Task: estimate the r²SCAN result for NpO2 (No. 225).
Answer: E_f -3.7 eV atom⁻¹
When it is measured, the formation enthalpy is -1074 kJ/mol (fluorite, 298 K, combustion calorimetry).

Q: What does the RPA on the spins' coupling (on r²SCAN+U's orbitals) give for Mn2GeO4 (No. 55)?
A: The FM stabilisation energy in the random-phase approximation (RPA) is -71 meV per magnetic atom.

Task: estimate the r²SCAN result for the (021) face of Sc3Ni3Al (No. 63) (spin-restricted).
Answer: work function φ 3.2 eV

Q: What does r²SCAN+rVV10 give for Ti4Al3 (No. 139)?
A: The bulk modulus B_0 is 118 GPa.

Task: estimate the r²SCAN+rVV10 result for Zr3Te2 (No. 139).
Answer: bulk modulus B_0 53 GPa

Q: What does r²SCAN+rVV10 give for AgCd2GaSe4 (No. 121)?
A: The crystal density is 5.65 g/cm³, the decomposition energy ΔE_d (compound minus competing phases) is 2 meV/atom and the cohesive energy of the solid is 3.08 eV atom⁻¹.
When AgCd2GaSe4 (orthorhombic wurtzite superstructure) is measured, the density is 5.763 g/cm³ (calculated from lattice parameters).

Q: What does r²SCAN give for LaTi2Pd2 (No. 12)?
A: The E_f is -0.4 eV atom⁻¹.

Task: estimate the r²SCAN+rVV10 result for the (213) face of AgCuI2 (No. 122).
Answer: surface energy γ 0.2 J/m2

Q: What does GGA-PBEsol give for Hf4Fe4Ge7 (No. 139)?
A: The PBEsol saturation magnetization μ_0M_s is 0.00 T.

Task: estimate the optB86b-vdW result for HfCd (P4/nmm).
Answer: E_f -0.1 eV atom⁻¹

Task: estimate the r²SCAN+rVV10 result for Mg5Si2O8F2 (P21/c).
Answer: bulk modulus B_0 128 GPa

Task: estimate the r²SCAN result for Ni8GeSi2 (No. 71).
Answer: bulk modulus B_0 211 GPa

Task: estimate the HSE06 fit to orders result for Mn3GeO6 (No. 146) (transition: Curie).
Answer: MFA Curie temperature from a fit to magnetic orderings calculated with HSE06 217 K, θ_CW (HSE06, fit to magnetic configurations) -170 K, width of the magnon spectrum from mapping HSE06 energies of magnetic orders onto a spin model 34 meV and spin-wave stiffness D from HSE06 energy mapping 131 meV Å²

Q: What does r²SCAN give for Li2InAlSe4 (No. 82)?
A: The E_f is -1.2 eV atom⁻¹.

Q: What does r²SCAN give for the (116) face of AlSi2P (No. 122)?
A: The surface energy γ is 1.0 J/m2.

Q: What does r²SCAN give for Sc4Ni3Si (Amm2)?
A: The crystal density is 4.72 g/cm³, the cohesive energy of the solid is 4.88 eV atom⁻¹ and the density of states at the Fermi level is 0.768 per eV per atom.